First-principles data

* Mo(110), with half a layer of O in threefold hollows (2×1), surface Mo atom (bonded to O and 10 Mo, and to C of the adsorbate; 1.0 Å below the adsorbate-free surface's top heavy atom) beside intact adsorbed MgCp2, coverage 0.89 per nm²: RPBE ΔSCF on r2SCAN+rVV10 geometries (remark: its lab check passed, but had no case like this; partly dissociated, with a bond stretched by over 18%) Mo 3d5/2 binding energy (referenced to the Fermi level, calibrated to one measured line) 228.09 eV, XPS chemical shift of Mo 3d5/2 from the substrate component 0.20 eV
* Si(100)(2×1) with 0.5 ML OH and 0.5 ML H paired on each dimer, with OH confined to one side of the row, Mo atom (in Cl2MoO2; bonded to 2 O and 2 Cl, and to Si of the surface) of reacted MoO2Cl2 (inserted into a surface Si-Si bond), at a coverage of 0.85/nm²: HSE06 ΔSCF on r2SCAN+rVV10 geometries (remark: its lab check passed, but had no case like this; its calibration, in a metal, may not carry over; other products may be lower; less sure, as electrons probably drifted into a level that the hole pulls down; functionals disagree widely; less sure for a transition metal in a compound) Mo 3d5/2 BE (vs. E_vac of the adsorbate-free surface, one-point calibration to experiment) 235.79 eV